First-principles data

Formula  Space group  Functional  Result
AlSbO4  Pnc2  a calculation of effective masses (r²SCAN on HSE06's structure, without spin-orbit coupling)  hole effective mass in the lightest direction 1.51 m_0; hole effective mass in the heaviest direction 7.36 m_0; splitting between the top two valence bands at the VBM 0.39 eV; minimum CB to CB+1 separation ΔE_min around the CBM 3.23 eV; minimum energy spacing between the highest and second-highest valence bands near the band edge 0.10 eV
nordenskiöldine (CaSnB2O6)  -  a calculation of effective masses (r²SCAN on HSE06's structure, without spin-orbit coupling)  hole effective mass in the lightest direction 2.49 m_0; hole effective mass in the heaviest direction 9.55 m_0; splitting between the top two valence bands at the VBM 0.32 eV; smallest r²SCAN direct gap between the first and second conduction bands near the band edge 2.68 eV; minimum energy spacing between the highest and second-highest valence bands near the band edge 0.02 eV
CuSi2I3  P-3m1  a calculation of effective masses (r²SCAN on HSE06+D3's structure, without spin-orbit coupling)  hole effective mass in the lightest direction 1.33 m_0; hole effective mass in the heaviest direction 3.21 m_0; splitting between the top two valence bands at the VBM 0.00 eV; minimum CB to CB+1 separation ΔE_min around the CBM 0.02 eV; minimum energy spacing between the highest and second-highest valence bands near the band edge 0.00 eV
LiCuO  I4/mmm  a calculation of effective masses (r²SCAN on HSE06's structure, without spin-orbit coupling)  hole effective mass in the lightest direction 3.73 m_0; hole effective mass in the heaviest direction 4.12 m_0; splitting between the top two valence bands at the VBM 0.56 eV; minimum CB to CB+1 separation ΔE_min around the CBM 1.14 eV; minimum energy spacing between the highest and second-highest valence bands near the band edge 0.46 eV
InAsO4  I-4  a calculation of effective masses (r²SCAN on HSE06's structure, without spin-orbit coupling)  hole effective mass in the lightest direction 8.40 m_0; hole effective mass in the heaviest direction 18.03 m_0; splitting between the top two valence bands at the VBM 0.26 eV; smallest r²SCAN direct gap between the first and second conduction bands near the band edge 4.95 eV; minimum energy spacing between the highest and second-highest valence bands near the band edge 0.00 eV
CdAs2O6  P-31m  a calculation of effective masses (r²SCAN on HSE06's structure, without spin-orbit coupling)  hole effective mass in the lightest direction 2.16 m_0; hole effective mass in the heaviest direction 2.24 m_0; splitting between the top two valence bands at the VBM 0.28 eV; smallest r²SCAN direct gap between the first and second conduction bands near the band edge 3.04 eV; minimum energy spacing between the highest and second-highest valence bands near the band edge 0.00 eV
Hg3Se2Br2  Pmc21  a calculation of effective masses (r²SCAN on HSE06+D3's structure, without spin-orbit coupling)  hole effective mass in the lightest direction 0.19 m_0; hole effective mass in the heaviest direction 31.3 m_0; splitting between the top two valence bands at the VBM 0.18 eV; minimum CB to CB+1 separation ΔE_min around the CBM 1.26 eV; minimum energy spacing between the highest and second-highest valence bands near the band edge 0.10 eV
Ba2MgTeO6  Fm-3m  a calculation of effective masses (r²SCAN on HSE06's structure, without spin-orbit coupling)  hole effective mass in the lightest direction 2.13 m_0; hole effective mass in the heaviest direction 2.13 m_0; splitting between the top two valence bands at the VBM 0.00 eV; minimum CB to CB+1 separation ΔE_min around the CBM 2.61 eV; minimum energy spacing between the highest and second-highest valence bands near the band edge 0.00 eV; splitting between the spin-up and spin-down conduction band minima 0.00 eV
BeCd2O3  Cmc21  a calculation of effective masses (r²SCAN on HSE06's structure, without spin-orbit coupling)  hole effective mass in the lightest direction 0.76 m_0; hole effective mass in the heaviest direction 7.25 m_0; splitting between the top two valence bands at the VBM 0.02 eV; minimum CB to CB+1 separation ΔE_min around the CBM 3.92 eV; minimum energy spacing between the highest and second-highest valence bands near the band edge 0.00 eV
PbSr2O4  I4/mmm  a calculation of effective masses (r²SCAN on HSE06's structure, without spin-orbit coupling)  hole effective mass in the lightest direction 0.66 m_0; hole effective mass in the heaviest direction 21.75 m_0; splitting between the top two valence bands at the VBM 0.12 eV; smallest r²SCAN direct gap between the first and second conduction bands near the band edge 2.71 eV; minimum energy spacing between the highest and second-highest valence bands near the band edge 0.04 eV
TlK3F4  Pm-3m  a calculation of effective masses (r²SCAN on HSE06's structure, without spin-orbit coupling)  hole effective mass in the lightest direction 0.63 m_0; hole effective mass in the heaviest direction 0.63 m_0; splitting between the top two valence bands at the VBM 2.70 eV; minimum CB to CB+1 separation ΔE_min around the CBM 1.08 eV; minimum energy spacing between the highest and second-highest valence bands near the band edge 2.59 eV; larger of mean me* and mean mh* at the r²SCAN level 0.75 m_0
LaHfSbO6  P312  a calculation of effective masses (r²SCAN on HSE06's structure, without spin-orbit coupling)  hole effective mass in the lightest direction 5.20 m_0; hole effective mass in the heaviest direction 10.54 m_0; splitting between the top two valence bands at the VBM 0.25 eV; minimum CB to CB+1 separation ΔE_min around the CBM 1.51 eV; minimum energy spacing between the highest and second-highest valence bands near the band edge 0.04 eV